Computed values

When the gas-phase reaction Lu(OEt)3 → Lu(OH)(OEt)2 + C2H4 is calculated with PBE0-D3(BJ), the imaginary frequency of the transition state (absolute value) is 1515 cm⁻¹, the C-H distance of the breaking bond at the TS is 1.589 Å, the O-C distance of the breaking bond at the TS is 1.656 Å and the forming O-H bond length in the transition state is 1.124 Å. We ran PBE0-D3(BJ) on the gas-phase reaction GaH3 + HF → GaH2F + H2 and found that its imaginary frequency of the transition state (absolute value) is 1043 cm⁻¹, its F-H distance of the breaking bond at the TS is 1.183 Å, its Ga-H distance of the breaking bond at the TS is 1.763 Å, its d(H-H) of the forming bond in the transition state is 1.026 Å and its forming Ga-F bond length in the transition state is 2.013 Å. When the gas-phase reaction Rh(allyl)3 + NH3 → Rh(allyl)2(NH2) + propene is calculated with PBE0-D3(BJ), the imaginary frequency of the transition state (absolute value) is 1374 cm⁻¹, the N-H distance of the breaking bond at the TS is 1.373 Å, the Rh-C distance of the breaking bond at the TS is 2.430 Å, the forming C-H bond length in the transition state is 1.350 Å and the forming Rh-N bond length in the transition state is 2.101 Å. We ran PBE0-D3(BJ) on the gas-phase reaction AsH3 + NH3 → AsH2(NH2) + H2 and found that its imaginary frequency of the transition state (absolute value) is 994 cm⁻¹, its N-H distance of the breaking bond at the TS is 1.128 Å, its As-H distance of the breaking bond at the TS is 2.110 Å, its d(H-H) of the forming bond in the transition state is 1.289 Å and its forming As-N bond length in the transition state is 1.999 Å.